We ran HSE06 hybrid DFT on triclinic Zn4Sn3WP16O48 [P1] and found that its theoretical band gap Eg is 2.78 eV.
We ran r2SCAN+rVV10 on BeCdSi2P4 [I-42m] and found that its E_form is -0.29 eV per atom.
We ran a search for hops corrected in HSE06 (with a learned potential, which alone relaxed some or all structures) on orthorhombic Sr2Sb2O7 [Imma] and found that its HSE06 migration barrier of interstitial Cu along the lowest-energy path is 1.276 eV.
We ran r2SCAN meta-GGA on O_i in monoclinic Hf5ZrN5 [C2/m] (remark: with one N atom pushed out of its site) and found that its ΔV on adding one O atom is 0.3 Å³.
In experiments on WO3 (P21/c), the bulk modulus is 27 GPa. When tetragonal WO3 [P4/nmm] is calculated with r2SCAN+rVV10, the incompressibility is 176 GPa.
When orthorhombic CaTeO4 [Pbcn] (start: r²SCAN) is calculated with G₀W₀@r2SCAN, the min. Eg^dir (G0W0, r2SCAN start) is 5.43 eV and the difference between the direct and fundamental band gaps (G0W0 from r2SCAN) is 0.00 eV.
When orthorhombic VNi5Pt6 [Cmmm] is calculated with r2SCAN meta-GGA, the mass density is 15.85 g cm⁻³, the formation energy with respect to competing phases is -10 meV per atom, the cohesive energy of the solid is 5.43 eV per atom and the DOS at the Fermi level is 0.84 per eV per atom.
We ran r2SCAN meta-GGA on tetragonal Cd2OTe [I-42d] and found that its modulus of elasticity in shear is 15 GPa and its Young's modulus (Y) is 41 GPa.